First-principles data

According to vdW-DF3-opt1, AlPt2Mg [#139] (at the lattice parameters of MgPt2In) has a density of states N(E) averaged over approximately E_F ± 0.2 eV of 0.242 states/eV per atom and a ⟨v_F⟩ of 10.22 10⁵ m/s. At the DFT (LDA) level, MoWTaNb [#47] shows a density of states N(E) averaged over approximately E_F ± 0.2 eV of 0.642 states/eV per atom and a ⟨v_F⟩ of 7.272 10⁵ m/s. At the hybrid DFT (HSE06) level, TiCu2Al [P4mm] shows a density of states N(E) averaged over approximately E_F ± 0.2 eV of 0.469 states/eV per atom and a ⟨v_F⟩ of 4.470 10⁵ m/s. According to LDA (VWN), MgNi2FeN [#123] has a density of states N(E) averaged over approximately E_F ± 0.2 eV of 0.982 states/eV per atom, a DOS spin polarization near E_F of -4.73 % and a highest spin magnetic moment among all atomic sites of 1.433 μ_B. At the revTPSS level, Pd2CaSb [#166] shows a density of states N(E) averaged over approximately E_F ± 0.2 eV of 0.427 states/eV per atom and a ⟨v_F⟩ of 6.406 10⁵ m/s. At the DFT-PBEsol level, PtPdTi [#194] shows a density of states N(E) averaged over approximately E_F ± 0.2 eV of 0.749 states/eV per atom, a G_H of 56.48 GPa, a VRH Young's modulus of 155.5 GPa, an elastic constant C11 of 322.2 GPa, an elastic constant C12 of 197.4 GPa and an elastic constant C13 of 121.5 GPa. According to r2SCAN-L, OsPdBi [F-43m] has a density of states N(E) averaged over approximately E_F ± 0.2 eV of 0.641 states/eV per atom and a ⟨v_F⟩ of 5.299 10⁵ m/s. According to LAK, Ga2AlN2P [P3m1] (+2% biaxial strain in the (11-20) plane) has a density of states N(E) averaged over approximately E_F ± 0.2 eV of 0.046 states/eV per atom. At the DFT-PBEsol level, InZnCa4 [#123] shows a density of states N(E) averaged over approximately E_F ± 0.2 eV of 0.749 states/eV per atom, a G_H of 17.45 GPa, a VRH Young's modulus of 43.06 GPa, an elastic constant C11 of 51.58 GPa, an elastic constant C12 of 10.90 GPa and an elastic constant C13 of 21.22 GPa. At the DFT-PBEsol level, Sc2S [P-3m1] (on the lattice of Sc2Se) shows a density of states N(E) averaged over approximately E_F ± 0.2 eV of 1.064 states/eV per atom, a ⟨v_F⟩ of 2.120 10⁵ m/s, a free-carrier plasma energy averaged over all directions of 2.504 eV, an ab-plane unscreened plasma frequency of 2.481 eV, a ħω_p,c of 2.551 eV and a ⟨ρλ⟩ (orientational average) of 20.31 10⁻¹⁶ Ω m². At the MS-B86bl level, Al4TaHf [#216] (at the lattice parameters of HfZrAl4) shows a density of states N(E) averaged over approximately E_F ± 0.2 eV of 0.497 states/eV per atom. At the rev-vdW-DF2 level, Ag2CuSi [P4/mmm] shows a density of states N(E) averaged over approximately E_F ± 0.2 eV of 0.316 states/eV per atom and a ⟨v_F⟩ of 9.365 10⁵ m/s.